DFT results

According to PBEsol, CoZnSn [Ama2] has a lowest zone-center optical phonon frequency (negative if imaginary) of 89.86 cm^-1.

At the SevenNet-l3i5+D3(BJ) (machine-learned potential) level, Sn2PtS6 [C2/m] shows a lowest zone-center optical phonon frequency (negative if imaginary) of 62.51 cm^-1.

At the EAM (force field) level, CoPd3Ni3 [R3m, No. 160] shows a lowest zone-center optical phonon frequency (negative if imaginary) of 43.82 cm^-1.

At the PET-OMat-S (machine-learned potential) level, In5P2AsSb2 [Imm2] shows a lowest zone-center optical phonon frequency (negative if imaginary) of 35.73 cm^-1.